Simulation summary

Crystal & Symmetry & Functional & Remark & Result \\
\hline
In$_3$BP$_4$ & R3m & HSE & - & formation energy from the elements -0.03 eV per atom \\
LuScNb2O8 & Cm & GGA-PBEsol & doubtful & m$_h$* (harmonic average over directions) 5.493 m0 \\
Ti$_2$NbAu & Fm-3m & SevenNet-0 (machine-learned potential) & - & lowest zone-center optical phonon frequency (negative if imaginary) 103.1 cm⁻¹ \\
Ge6S2Te3Se & Cm & r²SCAN & doubtful: it relaxed to a cell whose proportions differ from the given one's by over 8% & lowest zone-center optical phonon frequency (negative if imaginary) 37.20 cm⁻¹; mean high-frequency relative permittivity 20.20; long-wavelength refractive index n$_∞$ averaged over polarisation directions 4.495 \\